wurtzite-type Al₀.₆₇Sc₀.₃₃N doped with hafnium on 4.17% of the cation sites and carbon on 4.17% of the anion sites, stress-free, one quasi-random Al30Sc16Hf2C2N46 cell, lowest unconstrained path found for polarization reversal in 48 formula units by GGA-PBEsol (remark: not checked against measurements) -> barrier height for polarization switching 49.6 meV per formula unit
gaseous CuH(hfac), name: (hexafluoroacetylacetonato)hydridocopper by G0W0@ωB97X-D3(BJ)//ωB97X-D3(BJ) (remark: not checked against measurements) -> binding energy of occupied level 37 counted down from the HOMO, degenerate levels counted once 33.2 eV, binding energy of occupied level 38 counted down from the HOMO, degenerate levels counted once 38.5 eV
gaseous As(OH)(OiPr)2, name: hydroxydiisopropoxyarsine by ωB97X-D3(BJ) -> ZPE 5.783 eV
amorphous HfO₂ surface with F at an areal density of 6.7 atoms/nm², Cl atom (bonded to H, and to Hf of the surface; donating an H bond to F) of intact adsorbed HCl, coverage 0.84 per nm² by PBEsol ΔSCF on r2SCAN+rVV10 geometries (remark: not checked against measurements; one small patch, and a learned potential made the glass; the surface is metastable, as it has a lower form; at best metastable, as a reacted form is lower) -> Cl 2p3/2 XPS chemical shift referenced to the Cl atom bonded to H in the free HCl molecule -0.53 eV
C [Fd-3m], Al on C's site next to Si on C's site, in its lowest form at each charge by HSE -> relaxation volume for q = +1, EF at the VBM 15.1 Å3, trace of the relaxation volume tensor for q = +1, EF at the CBM 15.9 Å3, formation energy shift per percent of tensile biaxial (001) strain, q = +1, at EF = EV -779 meV/%, dE_f/dε for uniaxial stress ∥ [110] (ε > 0 in tension, q = +1, EF = E_VBM, min. over orientations) -537 meV/%, strain coefficient of the formation energy (tension positive) for uniaxial loading along [110] with free lateral relaxation, most positive over orientations, charge +1, Fermi level at EV -234 meV/%
the reaction CH3NC(CH2)NCH3* → CH3NCNCH3* + CH2* on Si-terminated CoSi2(111) precovered with 5.4 Cl per nm², 1.12 nm² cell by harmonic transition-state theory on rev-vdW-DF2 (remark: this method missed its lab check on clean surfaces' barriers; the surface itself rearranges; the layer rearranges into a lower form than its reference; the layer has a lower arrangement that the search missed; counts from the reactant's rearranged layer; the barrier may be too low, as DFT didn't follow the whole path) -> log10 of the forward rate constant in s⁻¹ at 200 °C 3.1, log10 of the forward rate constant in s⁻¹ at 300 °C 5.0, log10 of the forward rate constant in s⁻¹ at 400 °C 6.4, log10 kb (s⁻¹ per site, unit coverages) at 300 °C 3.5
Si-N bond breaking in silicon nitride (modeled by the cluster Si(OH)₃-NHSi(OH)₃) by an aqueous etchant of HF plus H₃PO₄, 3 further explicit waters, etchant at 1 mol/L, its parts already together, associative path by ωB97M-V/SMD//B3LYP-D4 (remark: this method missed its lab check) -> Gibbs energy change ΔG for forming the prereaction complex from the separated reactants at 25 °C 27.6 kJ mol⁻¹, relative Gibbs energy of the intermediate adduct (25 °C, separated reactants taken as zero) -7.9 kJ mol⁻¹, G(TS2) − G(separated reactants) for the Si–N bond-breaking step at 25 °C 1.4 kJ mol⁻¹, Gibbs free energy of the product complex relative to the separated reactants at 25 °C -61.8 kJ mol⁻¹
hydroxylated (0001) slab of hexagonal La₂O₃ (OH coverage: 10.0 nm⁻²), Zr atom (in C7H12NOZr; bonded to O, N and 5 C, and to 3 O of the surface) of the adsorbed product of the step O-Zr(C5H5)(NMe2)2* + H2O → O-Zr(C5H5)(NMe2)(OH)* + HNMe2 (earlier: ZrCp(NMe2)3 binds at O-H and loses NMe2 as HNMe2), coverage 0.83 per nm² by HSE06 ΔSCF on r2SCAN+rVV10 geometries (remark: its lab check passed, but had no case like this; one of several forms of this termination; the surface is metastable, as it has a lower form; its calibration, in a metal, may not carry over; the product may have lower forms; a little less sure, as it converged slowly; less sure for a transition metal in a compound) -> Zr 3d5/2 BE (vs. E_vac of the adsorbate-free surface, one-point calibration to experiment) 184.64 eV
Ni₃Si (trinickel silicide) [Pm3̄m], calcium atom occupying a nickel lattice site (Ca_Ni) by PBEsol on r2SCAN geometries (remark: not checked against measurements) -> solution energy of Ca relative to bulk Ca and bulk Ni 3.09 eV
non-crystalline Ga-Zn oxide of metal composition Ga:Zn = 2:1, O atom (bonded to 2 Ga and 1 Zn; 3.73 Å from the defect) at an O vacancy holding one H (charge -1; as H on metal; the missing O was bonded to 2 Ga and 2 Zn; nearest metals Ga at 1.6 Å, Ga at 2.1 Å, Zn at 2.4 Å, Zn at 3.3 Å and Zn at 3.4 Å) by r²SCAN (remark: such values missed their lab check; a learned potential made the glass; metals trap two of the electrons; includes a lasting rearrangement of the glass) -> ¹⁷O quadrupole coupling constant (C_Q) 4.62 MHz, quadrupole asymmetry parameter η 0.29
Ti at the Σ9 (114)[1-10] symmetric tilt grain boundary in fcc Rh, substituting for Rh, 0.82 solute atoms per nm² by r²SCAN -> minimum Ti-Rh distance 2.61 Å, Bader charge on the titanium solute 1.57 e, grain boundary expansion relative to the clean boundary, measured along the boundary normal 0.01 Å
GaP (gallium phosphide) [F4̄3m], primary knock-on gallium atom, bonded to 4 P, 144-atom cell at 0 K, kicked along [1 1 0.17], 28° from pointing at a bonded neighbour, on a line that passes 0.5 Å from the Ga atom 3.8 Å ahead by r2SCAN molecular dynamics (remark: not checked against measurements; the atoms were still rearranging at a trajectory's end) -> stored energy of the relaxed damage for a recoil energy of 35.7 eV 7.70 eV
Al₂O₃ (amorphous, bare surface), C atom (in CH3O; bonded to 3 H and O) of reacted MeOH (split into CH3O (on Al) and H (on O)), coverage 0.90 per nm² by PBEsol ΔSCF on r2SCAN+rVV10 geometries (remark: one small patch, and a learned potential made the glass; other products may be lower) -> C 1s BE (vs. E_vac of the adsorbate-free surface, one-point calibration to experiment) 291.70 eV
SnF₄(001) surface, reaction Sn* + 4 F* + 4 HCOOH(g) → Sn vacancy + Sn(HCOO)4(g) + 4 HF(g) at a top Sn atom (originally bonded to 6 F), 1.65 nm² cell by HSE06-D3(BJ)//r2SCAN+rVV10 (remark: r2SCAN+rVV10 missed its lab check on which materials etch) -> net reaction energy per atom removed 3.75 eV
interstitial In near the a-HfO₂/a-In₃GaZn₂O₈ interface, 5.3 Å into the amorphous HfO2 from interface 1, bonded to 6 O at charge +3, bonded to 1 Hf + 4 O at charge +1 by HSE (remark: one site in one model; includes a wider rearrangement of the stack; the defect moves or rebonds away from this site; not converged with the cell's size; its depth differs with its charge; this method missed its lab check) -> effective correlation energy U_eff at charge state +2 -0.58 eV
bare a-InGaZnO₄ (amorphous InGaZnO₄) surface, band of the symmetric Zn-O stretch of O bonded to Al and two Zn (one mode per cell) at the reacting site after the step AlMe2* → AlMe* + Me* (earlier: AlMe3 monomer dissociates at its bond to Me), 1.2 nm² cell by rev-vdW-DF2 (remark: such values missed their lab check in r2SCAN+rVV10; one small patch, and a learned potential made the glass; the product may have lower forms; less sure, as it couples to atoms that were held) -> ω_harm 372 1/cm
product complex for the gas-phase ligand-exchange reaction SiF₃CH₃ + Al(CH₃)₃ → SiF₂(CH₃)₂ + Al(CH₃)₂F, singlet by ωB97X-D3(BJ) -> entropy change from the isolated reactants at 298 K and 1 bar -154.4 J/(mol K), d(F–Al) of the additional bond between the reactants 2.01 Å, F-Al MBO (additional reactant–reactant bond) 0.33, Hirshfeld fragment charge (first reactant) -0.08 e
GeO₂(110) (rutile, initially clean) + 0.9 HBr(ads) per nm², 1.07 nm² cell by r2SCAN+rVV10 (remark: sensitive to the slab's thickness) -> ⟨q_Bader⟩, added Br, CN_Ge = 1 -0.48 e, average Br–Ge distance for added Br with 1 bonded Ge neighbours 2.401 Å
ZrBr* dissociation into Zr* and Br* on the Si-terminated ZrSi₂ (021) slab, axes labelled so that c < a < b by r2SCAN+rVV10//rev-vdW-DF2 (remark: the same calculation in rev-vdW-DF2 missed its lab check) -> forward activation barrier from the adsorbed reactant 1.26 eV
Bi at the Σ17 (530)/[001] STGB of body-centered cubic Mo, one solute atom per 0.87 nm² by RPBE (remark: only its sign in r2SCAN was checked against measurements) -> Rice-Wang change in cleavage work per impurity atom (negative when embrittling), impurity left in place on cleavage -2.16 eV
clean W(110) surface, band of the bend of CH bonded to two C and W (mixed with the C-C stretch of CH bonded to two C and W; the highest in wavenumber of 7 such; 3 modes per cell) at the reacting site after the step aniline → NHPh* + H* (aniline dissociates at a bond to H), 1.1 nm² cell by GGA-PBEsol (remark: not checked against measurements; the product may have lower forms) -> absolute IR intensity A per cell (E-field perpendicular to the surface) 0.8 km/mol
the second intermediate in the aqueous cleavage of the Si-O bond of SiF3-OHf(OH)3 (a cluster model of a silicate of Hf) by HF2⁻, 3 further explicit waters, etchant at 1 mol/L, associative path; at this point: adduct by ωB97M-V/SMD//B3LYP-D4 -> WBI of the Si–O bond to the leaving group 0.62, IAO partial charge of the central Si 1.96 e, IAO-derived partial atomic charge on the O being displaced -0.95 e
the reaction HfBr4* → HfBr3* + Br* on Hf/N-terminated HfN(100) by rev-vdW-DF2 (remark: this method missed its lab check) -> forward activation barrier from the adsorbed reactant 0.99 eV, transition-state level on the energy profile, with the gas-phase reactant as zero -3.50 eV
reaction Ru(C2H5)Cp(CO)2* + O* → Ru(cyclo[CCHCHCHCH])(C2H5)(CO)2* + OH* on Ru(10-15) by harmonic transition-state theory on RPBE//rev-vdW-DF2 (remark: an adsorbate's ring lies on the surface, and has nearly left its metal) -> log10 kb (s⁻¹ per site, unit coverages) at 300 °C -6.3